DFT results

[MS2] NbBiTe4 (Imma): calculated band-gap energy = 0.00 eV
[PBE] TlNa (Fd-3m), (001)-oriented surface, film thickness 17.3 Å: calculated band-gap energy = 0.00 eV
[PBE] GaAl3PAs3 (Amm2): calculated band-gap energy = 1.25 eV
[PBE+D3(BJ)] ZnBe3O4 (Amm2): calculated band-gap energy = 3.54 eV